According to r²SCAN, the (221) surface of L12 CrPt3 (Pm-3m) has a workfunction of 5.00 eV.
According to GGA-PBEsol, the (11-22) surface of Zr5Sn3O (P63/mcm) has a workfunction of 3.85 eV.
At the r²SCAN level, the (01-15) surface of Mg2PtCu3 (R-3m) shows a workfunction of 4.23 eV.
According to r²SCAN+rVV10, TiScO(001) surface (P4/nmm) has a workfunction of 1.63 eV.
At the r²SCAN+rVV10 level, IrNi2Sc3(01-13) surface (P-3m1) shows a workfunction of 3.68 eV.
According to r²SCAN+rVV10, alpha-molybdenum disilicide(001) surface has a workfunction of 4.63 eV. Measurements on MoSi2 (I4/mmm) find a work function of 4.73 eV.
At the r²SCAN level, CrB-type calcium monosilicide(010) surface shows a workfunction of 1.90 eV.
According to r²SCAN, V5Si4(120) surface (Pnma) has a workfunction of 4.42 eV.
According to r²SCAN, Ag4Ba(100) surface (C2/m) has a workfunction of 3.33 eV.
At the r²SCAN+rVV10 level, ZrAsS(010) surface (Immm) shows a workfunction of 4.90 eV.
According to r²SCAN+D4, Zr3Te2(001) surface (I4/mmm) has a workfunction of 4.17 eV.
According to r²SCAN+rVV10, InY5Te4(001) surface (I4/m) has a workfunction of 3.26 eV.